Calculated properties

HSE06@PBE predicts that a 2D sheet of W2Se3S in Cm, #8 (2 layers) (remark: doubtful) has an ionisation energy of 4.86 eV.
WC predicts that the (11-20) surface of CuYOS in R3m (11.4 Å film) has an ionisation energy of 3.98 eV.
rSCAN gives the (10-10) surface of 2H-SiC in P63mc (13.4 Å film, hydrogen-capped) an ionisation energy of 5.15 eV.
PBE0@PBE gives the (1 1 0) surface plane of zinc-blende BN (10.2 Å film) an ionisation energy of 7.93 eV.